Computed values

We ran DFT-r2SCAN on Sn$_{3}$Si$_{4}$Ge$_{7}$ (R3m) (remark: without LO-TO splitting) and found that its highest zone-center phonon is 394 cm-1.